Calculated properties

Si-doped InAs (F-43m, 5.6×10²⁰ cm⁻³, 3.12% of In sites substituted) (neutral dopants in a periodic supercell, lattice constants fixed at the undoped r2SCAN+rVV10 values, without SOC) was studied in TASK on r2SCAN geometries (remark: the same calculation in HSE06 missed its lab check; the sampled k-points may miss some valleys), where its optical m* for n-type carriers equals 0.272 m₀ and its unscreened free-carrier plasma energy equals 1.68 eV.
Within LAK on r2SCAN geometries, the P42/mnm phase of SnO2 containing 1.7×10²¹ arsenic atoms per cm³ in place of 6.25% of its tin atoms (neutral dopants arranged periodically, fixed undoped r2SCAN cell, without spin-orbit interaction) (remark: the same calculation in HSE06 missed its lab check; the mass is rough, as the band is strongly mixed) is found to have an optical m* for n-type carriers of 0.472 m₀ and an unscreened free-carrier plasma energy of 2.24 eV.